crystal; system; functional; remark; result
bare NiAl(110); "surface Al atom (bonded to 6 Ni and 4 Al, and to Co of the adsorbate; level with the adsorbate-free surface's top heavy atom) beside intact adsorbed Co(CO)3(NO), coverage 1.08 per nm²"; RPBE ΔSCF on r2SCAN+rVV10 geometries; "its lab check passed, but had no case like this; its calibration, in a metal, may not carry over"; Al 2p3/2 BE (vs. EF, one-point calibration to experiment) 72.46 eV
amorphous Al₂O₃ with a surface fluorine density of 7.2 nm⁻²; "surface Al atom (bonded to 4 O and F, and to O of the adsorbate; 1.9 Å below the adsorbate-free surface's top heavy atom) beside intact adsorbed N2O, coverage 0.90 per nm²"; HSE06 ΔSCF on r2SCAN+rVV10 geometries; "its lab check passed, but had no case like this; one small patch, and a learned potential made the glass; the surface is metastable, as it has a lower form; its calibration, in a metal, may not carry over"; aluminum 2p3/2 ionisation energy referred to the adsorbate-free surface's vacuum level after calibration against a single measured line 82.05 eV
clean RuAl(110); "surface Al atom (bonded to 6 Ru and 3 Al, and to F of the adsorbate; level with the adsorbate-free surface's top heavy atom) beside reacted MoF6 (split into F5Mo (on Al and Ru) and F (on Al and Ru)), coverage 1.00 per nm²"; r2SCAN ΔSCF on r2SCAN+rVV10 geometries; "its lab check passed, but had no case like this; its calibration, in a metal, may not carry over; other products may be lower"; Al 2p3/2 BE (vs. EF, one-point calibration to experiment) 72.28 eV
clean AlN(101̄0); "surface Al atom (bonded to 3 N, and to S of the adsorbate; level with the adsorbate-free surface's top heavy atom; Al-N 1.85 to 1.91 Å, Al-adsorbate S 2.39 Å) beside reacted EtSH (split into C2H5S (on Al) and H (on N)), coverage 1.08 per nm²"; r2SCAN ΔSCF on r2SCAN+rVV10 geometries; "its lab check passed, but had no case like this; its calibration, in a metal, may not carry over; other products may be lower"; aluminum 2p3/2 ionisation energy referred to the adsorbate-free surface's vacuum level after calibration against a single measured line 78.44 eV